crystal, symmetry, method, ΔEf [eV per atom]
Sc₂MgGeSi, Cmmm, DFT (PBE), -0.69